HSE06 on r²SCAN geometries predicts that an O atom (bonded to 3 In; to 4 In without the defect; 2.63 Å from the defect) at interstitial H (charge -1; as a hydroxyl; nearest metals In at 2.6 Å, Zn at 2.6 Å, In at 2.7 Å, In at 2.8 Å and Zn at 2.9 Å) in amorphous InGaZnO_x (In/Ga/Zn molar ratio 10/1/1) (remark: such values missed their lab check; a learned potential made the glass; it may ionize in a larger cell; metals trap two of the electrons, and in HSE06 such forms are almost never as stable as charge +1) has a quadrupole coupling C_Q of ¹⁷O of 5.28 MHz.
PBEsol (partly with r²SCAN force constants) + T-matrix and Boltzmann transport gives Na on In's site in zinc-blende InP [F-43m] (charge -2, no free-carrier scattering, 1e20 defects/cm³) (remark: the same calculation in r2SCAN missed its lab check on dopants that give free carriers; the defect's scattering is probably a little low) a mean phonon-defect scattering rate from the force-constant change alone (0.5 THz) of 0.33 ns⁻¹, a mean phonon-defect scattering rate from the force-constant change alone (1 THz) of 56 ns⁻¹, a mean phonon-defect scattering rate from the force-constant change alone (1.5 THz) of 73 ns⁻¹, a mean phonon-defect scattering rate from the force-constant change alone (2 THz) of 56 ns⁻¹ and a mean phonon-defect scattering rate from the force-constant change alone (3 THz) of 8.3 ns⁻¹.
CCSD(T)//ωB97X-D3(BJ) predicts that the gas-phase dissociative ionization e⁻ + ScCl2(SH) → ScCl2⁺ + SH + 2 e⁻ (remark: not checked against measurements) has a thermochemical threshold energy at 0 K of 11.16 eV.
scalar-relativistic ωB97M-V predicts that the isolated neutral Mg–K diatomic system (lowest-lying state found, central collision (b = 0), energy in the centre-of-mass frame) (remark: not checked against measurements) has a distance of closest approach (at 1 eV) of 2.628 Å, a distance of closest approach (at 3 eV) of 2.146 Å, a distance of closest approach (at 10 eV) of 1.603 Å, a distance of closest approach (at 30 eV) of 1.256 Å, a distance of closest approach (at 100 eV) of 0.905 Å and a distance of closest approach (at 300 eV) of 0.626 Å.
optB88-vdW//r²SCAN+rVV10 gives the reaction O-H* + Hf(MeCp)2Me(OMe) → O-Hf(MeCp)2(OMe)* + CH4 (Hf(MeCp)2Me(OMe) = methoxo(methyl)bis(methylcyclopentadienyl)hafnium) at a full inhibitor layer of butanethiol (bound by BuSH + OH* → C4H9S* + H2O; 3.3 per nm²) on amorphous HfO2 surface bearing 6.7 OH groups per nm² (1.19 nm² surface unit cell) (remark: not checked against measurements; a surface atom is drawn up, over an unknown barrier; an unconfirmed saddle; one patch of a glass that a learned potential made) a transition-state energy (relative to the separated reactants) of 1.40 eV, an activation barrier (from the adsorbed state) of 2.72 eV and a shift of the transition-state energy by the inhibitor (inhibited less uninhibited surface, each at its best site) of 2.05 eV.
PBEsol on rescaled r²SCAN geometries predicts that one additional F atom incorporated in an amorphous TaN matrix (averaged over supercells, no ZPE correction) (remark: not checked against measurements; an unconverged hop may be higher; leaves out a cell with no converged saddle; for H in metallic glasses such barriers are mostly above the measured ones; a learned potential made the glass) has an activation energy of permeation (per atom, from F2 gas) of -0.80 eV and an activation energy of diffusion of 2.73 eV.
optB88-vdW//r²SCAN+rVV10 predicts that the reaction Hf(NMe2)4 → C8H23HfN4* + H* (by C-H scission; Hf(NMe2)4 = tetrakis(dimethylamido)hafnium) at a full inhibitor layer of hexanethiol (bound by HexSH → C6H13S* + ½ H2; 5.7 per nm²) on bare Ru(0001) slab (1.57 nm² surface unit cell) (remark: not checked against measurements; from a constrained structure, not a true saddle) has a transition-state energy (relative to the separated reactants) of 7.09 eV, an activation barrier (from the adsorbed state) of 7.76 eV and a shift of the transition-state energy by the inhibitor (inhibited less uninhibited surface, each at its best site) of 9.81 eV.
RPBE on r²SCAN+rVV10 geometries predicts that one Cr atom on free-standing monolayer 1H-MoS2 with O in place of both S atoms of one column (remark: the same calculation in r2SCAN+rVV10 missed its lab check) has a binding energy (at its deepest site, against the free atom, positive if bound) of 0.94 eV and an energy relative to an adatom on the pristine sheet (at its deepest site) of -0.11 eV.
ωB97M-V/SMD//B3LYP-D4 gives the second intermediate in the aqueous cleavage of the Si-Ge bond of Si(GeH3)(OH)2-GeH3 (a cluster model of SiGe) by water (helped by ethylenediamine) (3 further explicit waters, etchant at 1 mol/L, associative path; at this point: with the bond broken and a new group on the center) an intrinsic atomic orbital charge on the central Si of 1.54 e and an intrinsic atomic orbital charge on the leaving Ge of -0.39 e.
HSE06-D3//r²SCAN+rVV10 gives AlMe2Cl adsorbed on Si(100)-(2×1), with one OH and one H on each dimer, and every OH on the same side of the row (molecular adsorption, coverage 0.85 nm⁻²) (remark: not checked against measurements) an adsorption energy (against half a free [AlMe2Cl]2 molecule) of -0.95 eV.
r2SCAN meta-GGA predicts that an interstitial O2 molecule in amorphous In-Ga-Zn oxide (In:Ga:Zn = 3:1:2) (charge 0, as a triplet O2 molecule, with O bonded to Zn at 2.45 Å, and O bonded to no metal) (remark: a learned potential made the glass) has a O-O bond length of 1.213 Å, a highest harmonic wavenumber of the defect's atoms, with the host held of 1516 cm-1 and a mean Bader charge of that O of -0.08 e.
r²SCAN+rVV10 gives layered hexagonal phase of Al0.75Sc0.25N with zirconium on 12.5% of the cation sites and a compensating cation-vacancy concentration of 4.17% of those sites, constrained to stay flat (zero stress, one Al28Sc12Zr6N48 special quasirandom structure (SQS)) a volume per cation site of 22.57 Å³ and a c/a ratio of 1.261.